DFT results

Within r²SCAN, the (100) surface of Pd4AuIn (space group C2/m) (4.2 Å film) is found to have an average nearest-neighbor distance ⟨d$_{NN}$⟩ of 2.693 angstrom, a geometric slab thickness excluding atomic radii of 2.651 angstrom and a shortest interatomic distance d$_{min}$ of 2.651 angstrom.
Within PBEsol, Ta8Nb (space group I4/mmm) is found to have a density of states N(E) averaged over approximately E$_F$ ± 0.4 eV of 1.321 states/eV per atom.
Within TASK, the (110) facet of CsS$_3$Sn (space group P$\bar{1}$) (d$_{slab}$ = 14.4 Å) is found to have a VBM depth below vacuum of 5.4 eV.
Within r²SCAN, Rh$_\text{Si}$ in fluorite-type NiSi$_2$ (1 out of 32) (remark: doubtful) is found to have a ΔE$_{sub}$ of -1.4 eV.